First-principles data

The scandium interstitial in diamond cubic silicon (Fd-3m, cubic) (charge +2, spin 1/2, about C3v symmetry, nucleus: Si with 4 Si at 2.35 to 2.47 Å and 1 Sc at 2.77 Å, 2.77 Å from the atom with the most spin, mean of 3 alike) was studied in HSE06 (remark: the isotropic part lacks core polarization), where its ²⁹Si principal hyperfine coupling constant (smallest in magnitude) equals 4.59 MHz, its intermediate-magnitude principal value of the ²⁹Si hyperfine tensor equals 7.10 MHz and its silicon-29 hyperfine interaction along the principal axis of strongest coupling equals 8.62 MHz.

The vacancy–hydrogen complex (V_Ge–H_i) in diamond-cubic germanium (net magnetization 1 μB (q = 0), 0 μB (q = -1)) was studied in HSE06 (remark: the spin is unsure; such barriers missed their lab check, and real ones can be far lower), where its Marcus barrier for hole capture in charge state -1 equals 0.01 eV.

The (110) facet of nickel monoaluminide (Pm-3m, cubic) (Ni site 2.12 Å under the highest surface atom, optimized 1×1 slab, 16.2 Å thick, cut between layers with spacing d = 2.02 Å, Ni + Al termination at both top and bottom) was studied in r2SCAN, where its outward displacement from the ideal bulk position equals -0.01 angstrom, its lateral displacement relative to the bulk-terminated position equals 0.00 angstrom, its partial charge from Bader analysis equals -1.67 e and its closest Ni-Al contact equals 2.467 angstrom.

SiF2 on Si-terminated TaSi2(10-12) was studied in optB88-vdW//rev-vdW-DF2 (remark: the same calculation in rev-vdW-DF2 missed its lab check on binding energies), where its harmonic Gibbs free energy of adsorption at 10 Pa and 200 °C equals -0.44 eV, its harmonic Gibbs free energy of adsorption at 10 Pa and 300 °C equals -0.20 eV and its harmonic Gibbs free energy of adsorption at 10 Pa and 400 °C equals 0.04 eV.

Within HSE06, Ni on Hf's site in monoclinic HfO2 (P21/c) (net spin 2 μB at charge -2 and 1 μB at charge -3) (remark: the carrier changes its orbital on the way; one vibration describes it poorly; from an extrapolated curve; such barriers missed their lab check, and real ones can be far lower) is found to have a Marcus barrier for electron capture in charge state -2 of 0.24 eV.

the reaction O2* → 2 O* on Mo/N-terminated β-Mo2N(001) was studied in rev-vdW-DF2 (remark: this method missed its lab check; it probably has a faster way to split; no saddle, as the path falls straight to the products; a reactant or product has no intact minimum), where its maximum energy along the proposed reaction path, relative to the gas-phase reactant equals -2.98 eV.

Pd2Al3 (P-3m1) (D513 structure, in tension along [0001], other stresses relaxed) was studied in r2SCAN, where its transverse strain ε_⊥ orthogonal to [2-1-10] and the load under an applied tensile strain of 1% equals -0.2 %, its transverse strain ε_⊥ orthogonal to [2-1-10] and the load under an applied tensile strain of 2.5% equals -0.6 %, its transverse strain ε_⊥ orthogonal to [2-1-10] and the load under an applied tensile strain of 5% equals -1.3 %, its transverse strain ε_⊥ orthogonal to [2-1-10] and the load under an applied tensile strain of 7.5% equals -1.9 %, its transverse strain ε_⊥ orthogonal to [2-1-10] and the load under an applied tensile strain of 10% equals -2.6 % and its transverse strain ε_⊥ orthogonal to [2-1-10] and the load under an applied tensile strain of 12.5% equals -3.3 %.

Within rev-vdW-DF2, an adlayer of atomic Al on Al/Ir-terminated IrAl(110) (1.02 nm² cell) is found to have a work function for an areal density of 11.7 adsorbates per nm² of 4.43 eV, a mean net charge per adsorbate from Bader analysis, coverage 11.7 per nm² of 0.54 e, a work function for an areal density of 13.7 adsorbates per nm² of 4.40 eV, a mean net charge per adsorbate from Bader analysis, coverage 13.7 per nm² of 0.46 e, a work function for an areal density of 15.6 adsorbates per nm² of 4.38 eV and a mean net charge per adsorbate from Bader analysis, coverage 15.6 per nm² of 0.40 e.

the isolated neutral B–Zr diatomic system (most stable electronic state found, E = 0 for the dissociated atoms) was studied in scalar-relativistic ωB97M-V (remark: not checked against measurements), where its interatomic potential at 0.125 Å equals 9355.6 eV, its interatomic potential at 0.15 Å equals 6753.3 eV, its interatomic potential at 0.2 Å equals 3930.6 eV, its interatomic potential at 0.25 Å equals 2551.2 eV, its interatomic potential at 0.3 Å equals 1737.6 eV and its interatomic potential at 0.35 Å equals 1201.5 eV.

Within r2SCAN, a copper-for-titanium substitution in tetragonal perovskite barium titanate (remark: the perfect host is probably unstable at 0 K; the spin is unsure) is found to have a no. of unpaired e⁻ (charge -1) of 2, a no. of unpaired e⁻ (charge -2) of 1, a no. of unpaired e⁻ (charge -3) of 0.0, a Cu site-projected magnetic moment inside the PAW augmentation sphere, defect charge -1 of 0.92 μB and a Cu site-projected magnetic moment inside the PAW augmentation sphere, defect charge -2 of 0.66 μB.

the ionizing collision of an electron with a free InOCl molecule producing InO + Cl⁺ + 2e was studied in CCSD(T)//ωB97X-D3(BJ) (remark: not checked against measurements), where its thermochemical threshold at 0 K equals 16.20 eV.

Within r2SCAN, an In atom (with a share of the trapped electrons; neighbours O at 2.17, 2.17, 2.37, 2.47 and 2.56 Å; nearest metal In at 2.79 Å; 3.9 Å from the defect) at an O vacancy holding one H (charge -1; as H on metal; the missing O was bonded to 1 In, 1 Ga and 1 Zn; nearest metals Ga at 1.9 Å, Zn at 1.9 Å, In at 2.2 Å, In at 3.5 Å and Ga at 3.5 Å) in amorphous phase of In-Ga-Zn-O with 2:1:2 cation stoichiometry (remark: a learned potential made the glass; it may ionize in a larger cell; metals trap two of the electrons, and in HSE06 such forms are almost never as stable as charge +1) is found to have a change in s-orbital occupation in the atomic sphere relative to the same atom in the defect-free structure of 0.18.

Within r2SCAN, polar o-ZrO2 with 6.25% of the cations replaced by In and 1.56% of the O sites left vacant as compensation (unstressed, one Zr30In2O63 SQS, uniform polarization inversion, polar → tetragonal → reversed polar) (remark: not checked against measurements) is found to have a polarization switching barrier of 30.2 meV per formula unit, a ΔE(reversed − initial), same dopant site occupancy of 0.9 meV per formula unit and a switched charge density along c divided by two (P_s) of 47.7 μC cm⁻².

A manganese-for-gallium substitution in alpha-gallium nitride (charge 0, spin 2, about C3v symmetry, nucleus: Ga with 4 N at 1.93 to 1.96 Å, 3.19 Å from the atom with the most spin, mean of 6 alike) was studied in HSE06, where its atomic spin population (Voronoi partitioning) equals 0.010 electrons, its s-projected spin magnetization within the atom's PAW sphere equals 0.003 electrons, its p contribution to the site's PAW-sphere spin magnetisation equals 0.004 electrons and its atomic d spin population ρ_d (PAW sphere) equals 0.003 electrons.

Within ωB97M-V//r2SCAN+rVV10, the reaction MeSH → SMe* + H* (by S-H scission, opening one of the surface's Si-O bonds; MeSH = methanethiol) on a-SiO2 slab with 4.1 surface OH per nm² (lateral cell area: 1.45 nm²) (remark: not checked against measurements; one patch of a glass that a learned potential made; the slab has a lower form) is found to have an E(adsorbed products) − E(separated reactants) of 0.14 eV.

Within HSE06//r2SCAN+rVV10, the removal of one surface atom as InF3(g) on initially bare bixbyite In2O3(111) surface after replacement of 6.8 O/nm² with F (2 F per O replaced) (lateral cell area of 1.78 nm²) (remark: not checked against measurements; a rebuilt layer, which a real surface needn't reach; an upper bound) is found to have an energy required for removal at the least strongly held site found, any ligands being taken from the surface of 4.45 eV.

the first-order saddle point on the gas-phase potential energy surface for Si(CH3)3(OCH3) + SiH3NHSiH3 → Si(CH3)3(N(SiH3)2) + CH3OH (singlet path; second reactant: a molecular model of an imide bridge; surface modeled: silicon nitride) was studied in ωB97X-D3(BJ), where its r_H–O (forming bond) equals 1.31 angstrom and its MBO of the forming H–O bond equals 0.35.

Within PBEsol on HSE06 geometries, interstitial H (charge -1; 0.5 Å into the amorphous Al2O3 from the interface; nearest its centre are H at 0.0 Å, Al at 1.6 Å and Al at 2.3 Å) in a stack of bilayer of a-Al2O3 on top of a-SiO2 (remark: atoms' shifts narrowly missed their lab check; one small model of the interface; includes a wider rearrangement of the stack) is found to have a defect-induced Al 2p core-level binding-energy shift without final-state effects, for an individual atom 1.6 Å from the defect centre of -0.71 eV, a defect-induced Al 2p core-level binding-energy shift without final-state effects, for an individual atom 2.3 Å from the defect centre of -0.52 eV, a defect-induced O 1s core-level binding-energy shift without final-state effects, for an individual atom 2.3 Å from the defect centre of -0.86 eV, a defect-induced Al 2p core-level binding-energy shift without final-state effects, for an individual atom 2.4 Å from the defect centre of -0.30 eV, a defect-induced O 1s core-level binding-energy shift without final-state effects, for an individual atom 2.4 Å from the defect centre of -1.13 eV and an initial-state contribution to the defect-induced O 1s binding-energy shift ΔE_B of an individual atom 2.5 Å from the defect center (algebraically lower of 2 distinct shifts at that distance) of -0.13 eV.

Within RPBE ΔSCF on r2SCAN+rVV10 geometries, a Cl atom (bonded to Mo, and to 2 Mo of the surface; one of 2 alike) of intact adsorbed MoCl5 on O(2×1)/Mo(110) with threefold-hollow adsorption at θ_O = 0.5 (θ = 0.89 nm⁻²) (remark: not checked against measurements; partly dissociated, with a bond stretched by over 18%; at best metastable, as a reacted form is lower) is found to have a Cl 2p3/2 core-electron binding energy shift (ΔCEBE) relative to Cl bound to H in an isolated HCl molecule once the adsorbate-free substrate's work function is added of -3.46 eV.

Within scalar-relativistic r2SCAN, the isolated neutral Rh–Ir diatomic system (interaction energy as a fraction of the bare internuclear repulsion, lowest state identified) (remark: not checked against measurements; lacks spin-orbit coupling, which matters here) is found to have a screening function χ at an internuclear separation of 1.8 Å of 9.87e-06, a screening function χ at an internuclear separation of 2 Å of -0.000113 and a screening function χ at an internuclear separation of 2.2 Å of -0.000156.

An oxygen vacancy in rutile titanium dioxide (charge +1, spin 1/2, about Cs symmetry, nucleus: Ti with 5 O at 1.75 to 1.98 Å, 2.84 Å from the atom with the most spin) was studied in r2SCAN on HSE06 geometries (remark: hardly checked against measurements for such a metal; the defect's images may have set the spin's place; much of the isotropic part may be the PAW potential's error; its structure isn't quite that of the measured centre; the orbital term is left out, and may be large; in a test radical the isotropic part was over 25% off the all-electron value), where its ⁴⁷Ti isotropic hyperfine coupling constant equals -1.71 MHz.

the transition state of the gas-phase protolysis SiH3N(CH3)2 + N2H4 → SiH2(N(CH3)2)(NHNH2) + H2 (on the singlet potential energy surface) was studied in ωB97X-D3(BJ), where its breaking Si–H bond length equals 1.90 angstrom, its breaking-bond Si-H MBO equals 0.45, its breaking H–N bond length equals 1.22 angstrom, its breaking-bond H-N MBO equals 0.47, its r_Si–N (forming bond) equals 1.87 angstrom and its MBO of the forming Si–N bond equals 0.77.

Within RPBE//r2SCAN+rVV10, the reaction F* + BF2* → BF3 (ligand's removal by a reducing agent's fragment; following BF3 → BF2* + F*; the grafted B is bonded to one Ir of the surface) on bare Ir(111) (1.02 nm² cell) (remark: not checked against measurements) is found to have a ΔE_rxn (separated products) of -1.35 eV, an energy change of reaction up to the adsorbed products of -1.15 eV and a desorption energy of the volatile product of -0.21 eV.

Within r2SCAN, the (110) antiphase boundary in gallium phosphide (F-43m, cubic) (translated parallel to the fault from the ideal position, 2×10²⁰ valence-band holes per cm³) (remark: not checked against measurements) is found to have a planar fault energy of 546 mJ/m².